DFT results

HSE06 hybrid DFT run on KAs (space group P212121) finished: calculated E_gap = 1.3 eV